splitting of a free WHF5 molecule into neutral WF5 and H fragments | B2GP-PLYP-D3(BJ)//ωB97X-D3(BJ) (remark: not checked against measurements) | BDE(0 K) 1.95 eV
a-SiO2 with OH coverage of 4.1 nm⁻², C atom (in a molecule with no bond to the surface; bonded to O and Ru; one of 2 alike) of intact adsorbed RuCpEt(CO)2, coverage 0.69 per nm² | r²SCAN on r²SCAN+rVV10 geometries (remark: one small patch, and a learned potential made the glass; the surface is metastable, as it has a lower form) | ground-state q_Bader(C) 0.98 e | atoms-in-molecules (AIM) charge on C with the core vacancy present and its charge counted 0.38 e | core-hole-induced increase in the adsorbate's Bader electron count (overestimates CT) 0.05 | spread of the C 1s initial-state shifts across like atoms (highest minus lowest) 0.22 eV
monoclinic hafnium(IV) oxide (P21/c), pair made of titanium incorporated on the hafnium sublattice and interstitial hydrogen, charge 0, spin 1/2, about C1 symmetry, nucleus: O with 1 H at 0.99 Å, 1 Ti at 2.15 Å and 2 Hf at 2.18 to 2.25 Å, 2.15 Å from the atom with the most spin | hybrid DFT (HSE06) | isotropic hyperfine parameter a for ¹⁷O 3.25 MHz | b(¹⁷O) in A∥ = a + 2b -0.88 MHz | ¹⁷O quadrupole coupling constant -5.98 MHz | asymmetry parameter of the electric-field-gradient (EFG) tensor 0.31 | local spin population from Voronoi analysis 0.006 electrons | p contribution to the site's PAW-sphere spin magnetisation -0.003 electrons
decomposition of surface-bound CH3O to surface-bound HCHO and hydrogen adatom on Ru(0001) | harmonic transition-state theory on rev-vdW-DF2 (remark: this method missed its lab check on barriers) | 200 °C forward rate constant, log10(k/s⁻¹) 6.7 | 300 °C forward rate constant, log10(k/s⁻¹) 7.7 | 400 °C forward rate constant, log10(k/s⁻¹) 8.5 | log10 of the reverse rate constant in s⁻¹ at 300 °C, per site at unit coverages 6.9
Ga single atom on pristine 1T-phase HfS2 monolayer, free-standing | HSE06+rVV10 on r²SCAN+rVV10 geometries (remark: the same calculation in r2SCAN+rVV10 missed its lab check) | depth of the deepest binding site below the free-atom energy (positive if bound) 2.21 eV
amorphous phase of In-Ga-Zn-O with 4:1:1 cation stoichiometry, In atom (bonded to 5 O; 3.64 Å from the defect) at an O vacancy holding one H (charge -1; as H on metal; the missing O was bonded to 3 In and 1 Zn; nearest metals Zn at 1.6 Å, In at 2.1 Å, In at 2.2 Å, In at 3.6 Å and In at 3.7 Å) | DFT (r2SCAN) (remark: such values missed their lab check, which had only other elements; a learned potential made the glass; it may ionize in a larger cell; metals trap two of the electrons, and in HSE06 such forms are almost never as stable as charge +1; includes a lasting rearrangement of the glass; the sign means little, as η is near 1) | quadrupole coupling constant C_Q of ¹¹⁵In 205 MHz | EFG tensor asymmetry 1
wurtzite Al0.67Sc0.33N alloyed with B at 8.33% of the cation sites, stress-free, one quasi-random Al28Sc16B4N48 cell, uniform polarization reversal through the layered hexagonal structure | HSE06 on r²SCAN+rVV10 geometries (remark: not checked against measurements) | switching barrier E_b 124.2 meV per formula unit
Mo(110) with one threefold-site O atom per two top-layer Mo atoms (2×1 periodicity), Cl atom (bonded to 3 Mo of the surface) of reacted HCl (split into Cl (on Mo) and H (on Mo)), coverage 0.89 per nm² | r²SCAN ΔSCF on r²SCAN+rVV10 geometries (remark: other products may be lower) | Cl 2p3/2 core-level binding energy relative to E_F (calibrated against one experimental peak) 198.86 eV
isolated neutral Cr–Te atom pair, lowest electronic state found, spin-unrestricted | scalar-relativistic r²SCAN | expectation value of the S² operator with the atoms 0.7 Å apart 2.02 | expectation value of the S² operator with the atoms 0.8 Å apart 2.01 | expectation value of the S² operator with the atoms 0.9 Å apart 2.00 | expectation value of the S² operator with the atoms 1 Å apart 2.01 | expectation value of the S² operator with the atoms 1.1 Å apart 6.01 | expectation value of the S² operator with the atoms 1.2 Å apart 6.01
one Mo atom on free-standing monolayer 1H-MoS2 with Nb in place of one Mo | RPBE on r²SCAN+rVV10 geometries (remark: the same calculation in r2SCAN+rVV10 missed its lab check) | transition-state energy for penetration relative to the free atom 0.60 eV | transition-state energy for passing through the sheet, relative to an adatom on the pristine sheet 1.42 eV
the first transition state in the aqueous cleavage of the Ge-O bond of Ge(OH)F2-OGe(OH)3 (a cluster model of GeO2) by F⁻, 3 further explicit waters, etchant at 1 mol/L, associative path; at this point: Ge-F forms | ωB97M-V/SMD//B3LYP-D4 | Wiberg bond index of the Ge–O bond to the leaving group 0.81 | IAO charge on the central Ge atom 1.88 e | leaving-oxygen IAO charge -0.93 e | Wiberg bond index of the forming Ge–F bond 0.06
ligand-exchange pathway from Zn(C2H5)2 + Si2H6 to ZnH(C2H5) + CH3CH2SiH2SiH3 in the gas phase | transition-state theory with Eckart tunneling on ωB97M-V//ωB97X-D3(BJ) (remark: not checked against measurements) | common logarithm of the limiting high-pressure reaction probability per collision at 100 °C -23.5 | common logarithm of the limiting high-pressure reaction probability per collision at 200 °C -19.8 | common logarithm of the limiting high-pressure reaction probability per collision at 300 °C -17.3 | common logarithm of the limiting high-pressure reaction probability per collision at 400 °C -15.6
low-density amorphous InGaZnO4 (5.24 g/cm³), In atom (bonded to 5 O at 2.08 to 2.31 Å), defect-free, quenched sample 6 | r²SCAN with semicore states (remark: such values missed their lab check, which had only other elements; a learned potential made the glass) | quadrupole coupling constant C_Q of ¹¹⁵In 383 MHz
amorphous phase of In-Ga-Zn-O with 3:1:2 cation stoichiometry, O atom (neighbours Ga at 1.93 Å (which has 5 O), In at 2.13 Å (6 O), In at 2.16 Å (6 O), Zn at 2.31 Å (5 O)), defect-free, quenched sample 1, 1 eV broadening, energy scale calibrated to ZnO's measured peak | r²SCAN with a full core hole (remark: such values missed their lab check; a learned potential made the glass) | O K-edge absorption onset at a cross section of 0.25 Mb 531.95 eV | centre of gravity of the oxygen K-edge X-ray absorption spectrum over 528–548 eV 538.07 eV | O K-edge XANES peak energy (peak 1 of 3) 534.0 eV | energy of the 2nd of 3 peaks in the O K-edge XANES 538.6 eV | energy of the 3rd of 3 absorption maxima at the oxygen K edge 539.9 eV
CaRh2Ge2 (I4/mmm), r2SCAN structure | DFT-PBEsol | ballistic conductance per unit area across the (001) plane 0.492 ×10¹⁵ S/m² | ballistic conductance per unit area across the (100) plane 0.376 ×10¹⁵ S/m² | ballistic conductance per unit area across the (110) plane 0.376 ×10¹⁵ S/m² | ballistic conductance per unit area across the (101) plane 0.399 ×10¹⁵ S/m² | ballistic conductance per unit area across the (111) plane 0.384 ×10¹⁵ S/m²
Si(110) with H termination away from the reaction site, reaction SiH3Cl(g) → SiH3* + Cl* (dissociative adsorption) at two bonded surface atoms (bare Si and bare Si), 1.25 nm² cell | transition-state theory on RPBE//r²SCAN+rVV10 (remark: r2SCAN+rVV10 missed its lab check on barriers) | decadic logarithm of the rate per available site in 1/s, from the gas phase over the barrier, at 1 Torr and 400 °C -1.8 | decadic logarithm of the rate per available site in 1/s, from the gas phase over the barrier, at 1 Torr and 600 °C -1.0 | decadic logarithm of the rate per available site in 1/s, from the gas phase over the barrier, at 1 Torr and 800 °C -0.4 | decadic logarithm of the rate per available site in 1/s, from the gas phase over the barrier, at 1 Torr and 1000 °C 0.0
(7 -1 2)//(5 -3 -2) asymmetric boundary (51°) in FeB-structured TiSi | LAK + Landauer transport (remark: the same calculation in r2SCAN missed its lab check on pure metals' clean boundaries; a lower structure may exist) | specific resistance 6.17 fΩ m² | average electron reflection coefficient, incident from the (7 -1 2) grain 59.2 % | average electron reflection coefficient, incident from the (5 -3 -2) grain 59.4 % | Landauer conductance per unit area 0.09611 ×10¹⁵ S/m²
β-Si3N4 (P63/m), Fe on Si's site, charge -2, spin 2, about Cs symmetry, nucleus: N with 2 Si at 1.65 Å and 1 Fe at 1.95 Å, 1.95 Å from the atom with the most spin | r²SCAN on HSE06 geometries | C_Q(¹⁴N) 1.24 MHz | local spin population from Voronoi analysis 0.093 electrons
bare W(110), surface W atom (bonded to 10 W, and to O of the adsorbate; level with the adsorbate-free surface's top heavy atom; one of 4 alike) beside reacted O2 (split into 2 × O (on W)), coverage 0.88 per nm² | r²SCAN on r²SCAN+rVV10 geometries (remark: other products may be lower) | ground-state q_Bader(W) 0.34 e | atoms-in-molecules (AIM) charge on W with the core vacancy present and its charge counted -0.20 e | spread of the W 4f7/2 initial-state shifts across like atoms (highest minus lowest) 0.22 eV
amorphous phase of In-Ga-Zn-O with 2:1:1 cation stoichiometry, Zn atom (neighbours O at 1.93, 2.00, 2.00, 2.10 and 2.28 Å; nearest metal In at 3.02 Å), defect-free, quenched sample 3 | DFT (r2SCAN) (remark: not checked against measurements; a learned potential made the glass) | initial-state Zn 1s core-level binding energy shift relative to the Zn average in the defect-free film -0.27 eV
amorphous InGaO_x (In/Ga = 1/1), O atom (bonded to 2 In and 2 Ga; 3.17 Å from the defect) at an O vacancy holding one H (charge -1; as H on metal; the missing O was bonded to 3 In and 1 Ga; nearest metals Ga at 1.7 Å, In at 1.8 Å, In at 2.5 Å, Ga at 3.6 Å and Ga at 3.7 Å) | DFT (r2SCAN) (remark: not checked against measurements; a learned potential made the glass; metals trap two of the electrons, and in HSE06 such forms are almost never as stable as charge +1; without the cell's charged background, about 0.2 eV higher per unit of positive charge; with the core hole its sign may differ) | initial-state O 1s core-level binding energy shift relative to the O average in the defect-free film 0.14 eV | defect-induced initial-state shift in the O 1s binding energy of the same atom 0.32 eV
an O vacancy near the interface of amorphous Hf0.5Zr0.5O2 on amorphous SiO2, 3.1 Å into the amorphous SiO2 from interface 1, at a site bonded to 2 Si | TASK (remark: one site in one model; a nearby site is lower; a lower state of another sort isn't counted; not converged with the cell's size; the same calculation in HSE06 missed its lab check) | effective Hubbard correlation energy U of the defect at charge +1 -0.56 eV
stack of pseudomorphic Ge on Si(001), interface 1 | DFT (r2SCAN) (remark: the same calculation in HSE06 missed its lab check) | valence band offset (VBM of Ge less that of Si) 0.90 eV
isolated neutral Be–Cs atom pair, lowest electronic state found, head-on collision, by centre-of-mass energy | scalar-relativistic CCSD(T) (remark: not checked against measurements) | r_min(E = 1 eV) 2.525 angstrom | r_min(E = 3 eV) 2.051 angstrom | r_min(E = 10 eV) 1.545 angstrom | r_min(E = 30 eV) 1.211 angstrom | r_min(E = 100 eV) 0.865 angstrom | r_min(E = 300 eV) 0.608 angstrom
Cl adatom on clean Ir(111), coverage 0.98 per nm² | r²SCAN+rVV10 | total Bader charge summed over the adsorbate atoms, net of nuclear charge -0.36 e | work function change upon adsorption -0.20 eV | absolute net spin population of the adsorbate from Hirshfeld analysis 0.00 μB
amorphous phase of In-Ga-Zn-O with 1:3:6 cation stoichiometry, Zn atom (bonded to 4 O; 1.94 Å from the defect) at an O vacancy (charge +2; the missing O was bonded to 1 Ga and 3 Zn; nearest metals Zn at 1.9 Å, Zn at 2.4 Å, Ga at 2.8 Å, Zn at 3.0 Å and Zn at 3.1 Å) | DFT (r2SCAN) (remark: not checked against measurements; a learned potential made the glass; without the cell's charged background, about 0.2 eV higher per unit of positive charge; with the core hole its sign may differ) | initial-state Zn 1s core-level binding energy shift relative to the Zn average in the defect-free film 0.56 eV | defect-induced initial-state shift in the Zn 1s binding energy of the same atom 0.31 eV
EtCp adsorbed on Al/Ni-terminated NiAl(110) | r²SCAN+rVV10//rev-vdW-DF2 (remark: the same calculation in rev-vdW-DF2 missed its lab check) | formation energy w.r.t. CH4(g) + H2(g) 7.13 eV
reaction star-C4* → CCC* + C* on Si-terminated MnP-type RhSi(011) (axes b < a < c), star-C4: three bare carbon atoms around a fourth | rev-vdW-DF2 | C–C separation in the transition state of the bond undergoing scission 2.03 angstrom | rigid-slab imaginary frequency at the first-order saddle point, given as a positive number 468 1/cm | Bader charge on the adsorbate in the transition state (net) -3.01 e | zero-point energy correction to the forward activation energy -0.06 eV
an isolated pair of neutral Sb and La atoms, lowest electronic state found, relative to the separate atoms | scalar-relativistic MP2 (remark: not checked against measurements) | interaction energy ΔE_int at 1.1 Å 216.2 eV | interaction energy ΔE_int at 1.2 Å 148.4 eV | interaction energy ΔE_int at 1.3 Å 103.5 eV | interaction energy ΔE_int at 1.4 Å 72.45 eV | interaction energy ΔE_int at 1.5 Å 50.52 eV | interaction energy ΔE_int at 1.6 Å 34.84 eV
gas-phase reaction GeMe4 + H2O → GeMe3(OH) + CH4 | PBE0-D3(BJ) (remark: not checked against measurements; the barrier from the reactants' complex may be much higher) | one-step barrier height in enthalpy at 298 K with respect to the free reactants 196.8 kJ/mol | entropic term ΔS‡ of the one-step barrier at 298 K and 1 bar, measured from separated reactants -132 J/(mol K)
amorphous TiO2 with 4.1×10¹⁴ OH/cm², tricarbonyl(trimethylenemethane)ruthenium adsorbed on a full inhibitor layer of acetic acid (bound by AcOH + OH* → C2H3O2* + H2O; 4.1 per nm²), 1.46 nm² cell, gas at 10 Pa | transition-state theory on HSE06-D3(BJ)//r²SCAN+rVV10 (remark: not checked against measurements; one patch of a glass that a learned potential made; with estimated vibrations) | base-10 logarithm of the equilibrium fractional coverage of the intact adsorbate at 250 °C, without reactions -5.8
an antiparallel bilayer of ZrSe2 in AbC AcB stacking, at +2% biaxial strain, sites lettered from the bottom, anions in capitals | optB86b-vdW (remark: not checked against measurements; sensitive to the choice of valence shells) | interlayer distance between facing atomic planes 3.076 angstrom